According to r2SCAN molecular dynamics, one impact of a neutral 25 eV He atom on pristine tungsten (100) surface (normal incidence, impact parameter 0.55 Å to a topmost W and 1.49 Å to a second W 1.5 Å below the top, T = 0 K, at maximum force on the projectile) (remark: one trajectory, not a mean) has a F<sub>projectile</sub> of 85.6 eV/Å, a distance between the projectile and the nearest W atom of 1.04 Å, a projectile depth below the topmost host atom (negative if above) of -0.83 Å and a projectile KE of 6.49 eV.
At the r2SCAN molecular dynamics level, one impact of a neutral 75 eV Ar atom on (2×1)-reconstructed silicon (100) surface with one fluorine atom bonded to each dimer atom (θ = 0°, impact point 0.1 Å from the topmost atom, F, trajectory 0.11 Å from F sitting 1.5 Å above the top and 0.60 Å from top-level Si, T = 0 K, at the instant of maximum force on the projectile) (remark: one trajectory, not a mean) shows a F<sub>projectile</sub> of 80.3 eV/Å, a distance between the projectile and the nearest F atom of 1.13 Å and a projectile KE of 27.63 eV.